| Crystal | Symmetry | System | Method | Remark | Result |
|---|---|---|---|---|---|
| epsilon-Ti2N(100) slab | - | d_slab = 7.4 Å | LDA | - | electronic density of states near the Fermi level (within about 0.2 eV) 1.229 states/eV per atom |
| PtSn4 | Ccce | (001) surface, 13.1 Å film | LDA | doubtful: it includes the strain energy of another functional's geometry | surface energy σ 0.87 J m⁻² |